DFT results

| formula | space group | case | method | E_f [eV] |
|---|---|---|---|---|
| MgMnRh2 | P4/mmm, no. 123 | neutral Mn_Rh, 32-atom cell, from the pure elements | PET-OMat-S (machine-learned potential) | 1.16 |